First-principles data

Crystal; Symmetry; Case; Functional; Remark; Result
ThCr2Si2-type As2BaRu2; -; dilute limit of Cu doping; r2SCAN; "it replaces Ru; with a chemical potential of -0.48 eV for the replaced atom"; heat of solution from its element 0.38 eV
CsCl-type RuSi; Pm-3m; dilute Rh solute; r2SCAN; "it replaces Ru; with a chemical potential of -0.78 eV for the replaced atom"; heat of solution from its element -0.45 eV
CsCl-type cobalt aluminide; -; dilute limit of Sn doping; r2SCAN; "it replaces Al; with a chemical potential of -1.07 eV for the replaced atom"; heat of solution from its element 1.06 eV
HfN4Ti3; Pm-3m, cubic; dilute limit of Al doping; r2SCAN; "it replaces Hf; with a chemical potential of -2.08 eV for the replaced atom"; heat of solution from its element -0.68 eV
W5Si3-type pentavanadium trisilicide; -; dilute limit of P doping; r2SCAN; "it replaces Si; with a chemical potential of -1.19 eV for the replaced atom"; heat of solution from its element -2.11 eV
B20 CoSi; P213; dilute La solute; r2SCAN; "it replaces Si; with a chemical potential of -0.96 eV for the replaced atom"; heat of solution from its element 4.99 eV
face-centered cubic rhodium; -; dilute limit of Y doping; r2SCAN; it replaces Rh; "heat of solution from its element -1.02 eV; heat of solution at saturation 1.37 eV; change of volume 9.3 Å³ per solute atom; strongest binding with a neighbouring vacancy 0.35 eV"
theta-tantalum nitride; -; dilute limit of W doping; r2SCAN; "it replaces Ta; with a chemical potential of -1.59 eV for the replaced atom"; heat of solution from its element 0.27 eV
copper; Fm-3m, cubic; dilute limit of P doping; r2SCAN; it replaces Cu; "heat of solution from its element 0.15 eV; heat of solution at saturation 0.51 eV; change of volume 1.2 Å³ per solute atom; strongest binding with a neighbouring vacancy 0.26 eV"
V8C7; P4332; dilute Cu solute; r2SCAN; "it replaces V; with a chemical potential of -1.21 eV for the replaced atom"; heat of solution from its element 2.67 eV
eta-manganese(II) nitride; -; dilute limit of Co doping; r2SCAN; "it replaces Mn; with a chemical potential of -0.29 eV for the replaced atom"; heat of solution from its element 0.55 eV
CoNi3Si8; Pm-3m, cubic; dilute limit of Ga doping; r2SCAN; "it replaces Si; with a chemical potential of -0.21 eV for the replaced atom"; heat of solution from its element -0.28 eV
rock-salt tantalum carbide; Fm-3m, cubic; dilute limit of Pd doping; r2SCAN; "it replaces Ta; with a chemical potential of -1.38 eV for the replaced atom"; heat of solution from its element 3.43 eV
hafnium tritelluride; P2_1/m, monoclinic; dilute limit of Ge doping; r²SCAN+rVV10; "it replaces Hf; with a chemical potential of -2.89 eV for the replaced atom"; heat of solution from its element 1.19 eV
NiPd3Si4; P21/m; dilute As solute; r2SCAN; "it replaces Si; with a chemical potential of 0.0 eV for the replaced atom"; heat of solution from its element 0.61 eV
Mo4ScZr; F-43m, cubic; dilute limit of Fe doping; r2SCAN; "it replaces Mo; with a chemical potential of 0.0 eV for the replaced atom"; heat of solution from its element 0.25 eV
N2SiTi3; P6_3/mmc, hexagonal; dilute limit of Cu doping; r2SCAN; "it replaces Si; with a chemical potential of -0.39 eV for the replaced atom"; heat of solution from its element 0.08 eV
Al8Cu4Er; I4/mmm, tetragonal; dilute limit of Mn doping; r2SCAN; "it replaces Cu; with a chemical potential of -0.63 eV for the replaced atom"; heat of solution from its element -0.74 eV
beta-molybdenum diboride; R-3m, rhombohedral; dilute limit of Ag doping; r2SCAN; "it replaces Mo; with a chemical potential of -1.35 eV for the replaced atom"; heat of solution from its element 2.66 eV
1T-vanadium diselenide; -; dilute limit of Ga doping; r²SCAN+rVV10; "it replaces V; with a chemical potential of -2.55 eV for the replaced atom"; heat of solution from its element -0.58 eV
CaAu3Ga; Pa-3; dilute Cu solute; r2SCAN; "it replaces Ga; with a chemical potential of -0.59 eV for the replaced atom"; heat of solution from its element 0.15 eV
Ca4Ni3C5; C2/m; dilute Hf solute; r2SCAN; "it replaces Ca; with a chemical potential of -0.28 eV for the replaced atom"; heat of solution from its element 0.55 eV
gold; Fm-3m, cubic; dilute limit of Sc doping; r2SCAN; it replaces Au; "heat of solution from its element -2.55 eV; heat of solution at saturation 0.37 eV; change of volume 1.8 Å³ per solute atom; strongest binding with a neighbouring vacancy -0.10 eV"
Zr3AlC2 MAX phase; P63/mmc; dilute O solute on C's site; r2SCAN; with a chemical potential of -1.72 eV for the replaced atom; heat of solution from its element -5.56 eV
Al8Fe5; I-43m, cubic; dilute limit of Se doping; r2SCAN; "it replaces Al; with a chemical potential of -0.25 eV for the replaced atom"; heat of solution from its element 1.65 eV
Ag4Sb2Sr; R-3m, rhombohedral; dilute limit of Sn doping; r2SCAN; "it replaces Sb; with a chemical potential of 0.0 eV for the replaced atom"; heat of solution from its element 0.45 eV
alpha-Zr; P63/mmc; dilute Sc solute; r2SCAN; it replaces Zr; "heat of solution from its element -0.13 eV; heat of solution at saturation 0.05 eV; change of volume 0.1 Å³ per solute atom; strongest binding with a neighbouring vacancy -0.03 eV"
A15 triniobium aluminide; Pm-3n, cubic; dilute limit of Cu doping; r2SCAN; "it replaces Al; with a chemical potential of -1.05 eV for the replaced atom"; heat of solution from its element 0.11 eV
hexagonal InNi3; -; dilute limit of Cu doping; r2SCAN; "it replaces Ni; with a chemical potential of 0.0 eV for the replaced atom"; heat of solution from its element 0.02 eV
GeSi3Ti2; C222_1, orthorhombic; dilute limit of P doping; r2SCAN; "it replaces Ge; with a chemical potential of 0.0 eV for the replaced atom"; heat of solution from its element -0.73 eV
GeZr3; P4_2/n, tetragonal; dilute limit of P doping; r2SCAN; "it replaces Ge; with a chemical potential of -2.42 eV for the replaced atom"; heat of solution from its element -3.80 eV
C4NSc8; R-3m, rhombohedral; dilute limit of Pt doping; r2SCAN; "it replaces N; with a chemical potential of -4.0 eV for the replaced atom"; heat of solution from its element -1.44 eV